[HSE06 on r²SCAN geometries] amorphous In-Ga-O with In:Ga = 1:1, Ga atom (neighbours O at 1.83, 1.83 and 1.86 Å; nearest metal Ga at 3.09 Å; 1.72 Å from the defect) at an O vacancy (charge +1; the missing O was bonded to 1 In and 2 Ga; nearest metals Ga at 1.7 Å, In at 1.9 Å, Ga at 2.6 Å, Ga at 3.3 Å and In at 3.4 Å) (remark: not checked against measurements; a learned potential made the glass; this method's Ga and In couplings were 30 to 70% too small in two measured radicals; the isotropic part lacks core polarization; this form is never the stable one in HSE06): Fermi contact term of the ⁶⁹Ga nucleus = 776 MHz, ⁶⁹Ga hyperfine tensor principal component with the smallest absolute value = 722 MHz, principal ⁶⁹Ga hyperfine coupling constant of intermediate magnitude = 725 MHz, ⁶⁹Ga hyperfine coupling Azz (largest-magnitude principal value) = 883 MHz
[LAK on r²SCAN geometries] amorphous Ga2O3, Ga atom (neighbours O at 1.86, 1.86, 1.97 and 2.01 Å; nearest metal Ga at 2.66 Å; 1.8 Å from the defect) at an O vacancy holding one H (charge 0; as H on metal; the missing O was bonded to 3 Ga; nearest metals Ga at 1.2 Å, Ga at 1.8 Å, Ga at 2.5 Å, Ga at 3.1 Å and Ga at 3.2 Å) (remark: not checked against measurements; a learned potential made the glass; the isotropic part lacks core polarization; this form is never the stable one in HSE06): Fermi contact term of the ⁶⁹Ga nucleus = 352 MHz, ⁶⁹Ga hyperfine tensor principal component with the smallest absolute value = 318 MHz, principal ⁶⁹Ga hyperfine coupling constant of intermediate magnitude = 324 MHz, ⁶⁹Ga hyperfine coupling Azz (largest-magnitude principal value) = 414 MHz